Calculated properties

Compound & System & Theory & Remark & d(Al_ads–Mo_surf), shortest [Å] & d(C_ads–Mo_surf), shortest [Å] & d(H_ads–Mo_surf), shortest [Å] & Largest Al-C bond length inside the adsorbate [Å] \\
\hline
Al(CH3)3 adsorbed on Mo(110) precovered with 2.9 (CH3)3CN per nm² & 1.75 nm² cell & rev-vdW-DF2 & an adsorbed state may be short-lived & 2.73 & 2.46 & 2.14 & 2.06 \\